Calculations on the (100) CdSbP surface [C2, #5] (4.4 Å thin film) with HISS yield a calculated band gap of 1.77 eV.
Calculations on FeCoNi4 [Pm, #6] with HSE06 hybrid DFT yield a calculated band gap of 0.00 eV.
With r2SCAN meta-GGA, we obtain for a neutral vanadium monovacancy in a sheet of HfVS2Se2 (36-atom supercell) a density of states within about 0.4 eV of the Fermi energy of 0.346 states/eV per atom, a spin polarization near E_F of 42.48 %, a total magnetic moment per cell of 2.972 Bohr magnetons and a maximum atom-resolved spin moment of 1.458 Bohr magnetons.
Calculations on cobalt on the rhodium site in Ir3Rh2 [I4/mmm, #139] (on 1 of 10 sublattice sites) with HSE06 hybrid DFT (remark: doubtful) yield a total magnetic moment per cell of 3.487 Bohr magnetons.
Calculations on bismuth on the calcium site in fluorite CaF2 (on 1 of 16 sublattice sites) with DFT-LDA yield a calculated max. energy gap near E_F of 5.519 eV and a calculated ε(lowest unoccupied) − ε(highest occupied) of 0.000 eV. Experiment gives undoped CaF2 (Fm-3m) a band gap of 12.0 eV (298 K).
Calculations on a neutral Al vacancy (site 3 of 3) in NbRu5NiAl5 [I-4m2] (24-atom cell, from the pure elements) with r²SCAN+rVV10 yield an E_f of 4.43 eV.
Calculations on the (10-10) CuPd6AuSn4 surface [P-3m1, #164] (11.7 Å thin film) with HSE06 hybrid DFT (remark: doubtful: it includes the strain energy of another functional's geometry) yield a surface energy per unit area of 1.14 J/m2.
With revPBE0, we obtain for tantalum on the hafnium site in Ba4HfO6 [R-3c, #167] (on 1 of 4 sublattice sites) (remark: doubtful: the cell isn't fully relaxed) a calculated max. energy gap near E_F of 4.110 eV, a calculated ε(lowest unoccupied) − ε(highest occupied) of 0.792 eV, a total magnetic moment per cell of 1 Bohr magnetons and a maximum atom-resolved spin moment of 0.215 Bohr magnetons.
With BEEF-vdW, we obtain for a neutral native gold interstitial in Ni3Au2CuSn6 [P-31m, #162] (36-atom supercell) a density of states within about 0.4 eV of the Fermi energy of 0.413 states/eV per atom.
With r2SCAN meta-GGA, we obtain for a (11-20) film of In3Te2 (about 9 Å thick, with Ga for the outermost In) a work function Φ of 4.40 eV.
With SG4, we obtain for Mg3Y3IrPt2 [P-62m, #189] a density of states within about 0.2 eV of the Fermi energy of 0.651 states/eV per atom.
Calculations on cadmium on the copper site in Cu2GeTe3 [Imm2, #44] (doped with 10% cadmium) with DFT-LDA yield a density of states within about 0.4 eV of the Fermi energy of 0.271 states/eV per atom.